Computed values

Si3≡Si• dangling bond near the Al₂O₃/Si(001) interface, 0.5 Å into the Si from interface 2, the lower (001) face of Si against Al2O3, total charge 0, reaction: Si• + HF → Si-F + H by HSE06 (remark: one path at one site in one model; the released atom ends up bonded, not free; an end point may not be fully relaxed; more than one step, with one saddle converged; the path dips below its start; not checked against measurements) → forward activation energy 0.55 eV
otherwise H-terminated Si(110), reaction SiH2Cl* + H* → SiH2* + HCl(g) (elimination from an adsorbed fragment; the group's Cl leaves with the other site's H) at two bonded surface atoms (Ge-SiH2Cl and Ge-H), 1.25 nm² supercell by RPBE//r2SCAN+rVV10 (remark: not checked against measurements; no saddle was found; the path's product lies well above the lowest) → E_act 2.25 eV
rearranged NH₂/NH-functionalized a-Si₃N₄ surface, one impact of a neutral 15 eV Ar atom, target at 0 K, bombarded at normal incidence, line of incidence 1.12 Å from N (4.2 Å below the surface) and 0.41 Å from Si (5.2 Å below), depth zero at the highest host atom, negative on the vacuum side by r2SCAN molecular dynamics (remark: the total energy wasn't well conserved; one trajectory, not a mean; a learned potential made the glass) → E_kin,slab(t = 47.8 fs) 0.98 eV, E_kin,slab(t = 50.8 fs) 1.83 eV, E_kin,slab(t = 95.8 fs) 4.31 eV, E_kin,slab(t = 157.3 fs) 4.32 eV, E_kin,slab(t = 194.8 fs) 3.77 eV, E_kin,slab(t = 245.8 fs) 3.71 eV
gas-phase dissociation Hf(EtCp)(NMe2)3 → Hf(NMe2)3 + EtCp by r2SCAN-D4//ωB97X-D3(BJ) (remark: not checked against measurements) → energy required to break the bond at T = 0 K 4.05 eV
gas-phase reaction Rh(OAc)3 + H2 → RhH(OAc)2 + AcOH by r2SCAN-D4//PBE0-D3(BJ) (remark: not checked against measurements) → reaction enthalpy at 298 K 39.2 kJ/mol
the aqueous cleavage of the Si-N bond of Si(NHSiH3)(OSiH3)(OH)-NHSiH3 (a cluster model of silicon oxynitride) by OH⁻, 3 further explicit waters, etchant at 1 mol/L, associative path by r2SCAN-D4/SMD//B3LYP-D4 (remark: this method missed its lab check; in ωB97M-V/SMD it lies below a neighboring minimum, so is no barrier from that side) → ΔG(separated reactants → Si-N cleavage TS3) at 25 °C 24.0 kJ/mol
bare (0001) face of ruthenium, reaction BuCN → C5H8N* + H* (by C-H scission; BuCN = pentanenitrile), surface cell area 1.01 nm² by optB88-vdW//r2SCAN+rVV10 (remark: r2SCAN+rVV10 missed its lab check on barriers) → barrier height measured from the adsorbed state 0.85 eV, ΔE_TS (vs. separated reactants) -1.18 eV
initially bare amorphous InGaZnO4, after adsorbing 5.2 H per nm², 1.16 nm² cell by r2SCAN+rVV10 (remark: a rebuilt layer, which a real surface needn't reach; from a provisional projection; one patch of a glass that a learned potential made) → mean H-O ICOHP for added H bonded to 1 O -9.36 eV, ICOBI bond index of the H–O bonds, averaged over added H with O coordination number 1 0.78
normal-density amorphous SiO₂ generated by bond switching, one CO molecule, single-cell bottleneck in a ring containing 8 silicon and 8 oxygen atoms, center-to-nearest-atom distance 2.01 Å in the pristine glass, closest approach 2.48 Å between C and O by r2SCAN+rVV10 (remark: not checked against measurements; the glass is a bond-switching model) → permeation energy barrier ΔE_perm (top of the easiest pathway through the glass, with the free gas as zero) 0.90 eV, migration barrier from the lowest-energy site to the highest saddle point on the most favorable path through the glass 1.22 eV, zero-point energy correction to the permeation barrier 0.05 eV
bare (-111) surface of monoclinic HfO₂, C atom (in C5H7O2; bonded to 3 H and C; one of 2 alike) of reacted acetylacetone (enol) (split into C5H7O2 (on Hf) and H (on O)), adsorbed at a surface density of 0.76 × 10¹⁴ per cm² by HSE06 ΔSCF on r2SCAN+rVV10 geometries (remark: its lab check passed, but had no case like this; other products may be lower) → carbon 1s ionisation energy referred to the adsorbate-free surface's vacuum level after calibration against a single measured line 290.30 eV
HfO₂, polar orthorhombic Pca21 structure, O sublattice 1.56% vacant with no charge compensation, epitaxial (111) film, in-plane biaxial strain of -2%, Hf₃₂O₆₃ supercell by r2SCAN (remark: not checked against measurements) → ε_r^S (static, mean) 20.5, static dielectric constant normal to the film at fixed strain 22.1, direction-averaged optical permittivity 4.88, static dielectric constant along the long a axis at fixed strain 18.3, clamped static relative permittivity along b 22.1, static relative permittivity ε_r along the polar c-axis at constant strain 21.2
Mg-doped Ta(110) (one substitutional Mg in the topmost layer) by BEEF-vdW on rescaled rev-vdW-DF2 geometries (remark: the same calculation in rev-vdW-DF2 missed its lab check on pure metals) → ΔE_sub (Mg from Mg(s), Ta to Ta(s)) -0.07 eV, impurity segregation energy, E(this site) − E(same site type 4.6 Å deep) -1.14 eV
Ag (silver) [Fm-3m], Sᵢ defect by LAK + defect scattering theory → dilute-limit defect resistivity per at.% 9.29 μΩ cm per at.%
the reaction Al(CH3)Br* → AlBr* + CH3* on Mo(110) by harmonic transition-state theory on rev-vdW-DF2 (remark: this method missed its lab check on barriers; the barrier may be far too high, as the path may not begin at the reactant's lowest pose; no saddle, as the path falls straight to the products) → log10 of the site-normalized backward rate constant in s⁻¹ at unit coverages, 300 °C 7.1
gas-phase reaction AlCl2(NHMe) → AlCl2 + NHMe by r2SCAN-D4//PBE0-D3(BJ) (remark: not checked against measurements) → bond dissociation energy at 298 K (as an enthalpy) 387.2 kJ/mol
Cl on O's site in a stack of monoclinic ZrO2(010) between TiN(001) electrodes with 5.5 more O per nm², 2.1 Å from the electrode's outer plane at interface 1, at a site bonded to 1 Ti + 2 Zr, 9.2×10¹³ per cm² by LAK (remark: one site in one model; not checked against measurements) → formation energy with E_F at the electrode Fermi level, relative to Cl₂ and O₂ molecules 3.57 eV